## InGaZnO₄ (amorphous, low density, 5.53 g/cm³), Ga atom (bonded to 4 O; 3.79 Å from the defect) at interstitial H (charge -1; as H on metal; nearest metals Zn at 1.7 Å, In at 1.9 Å, Ga at 3.1 Å, Ga at 3.4 Å and Zn at 3.4 Å)
DFT (r2SCAN) results
remark: such values missed their lab check; a learned potential made the glass; usually not the lowest form at this charge
quadrupole interaction constant C_Q of the ⁷¹Ga nucleus: -23.2 MHz
quadrupolar asymmetry parameter ηQ: 0.30